ZrHfSiGeO$_8$ (#119) by DFT-r2SCAN (remark: doubtful: it includes the strain energy of another functional's geometry) -> mixing enthalpy with respect to I$\bar{4}$m2 HfZrSi$_2$O$_8$ and I$\bar{4}$m2 HfZrGe$_2$O$_8$ 8.194 meV/atom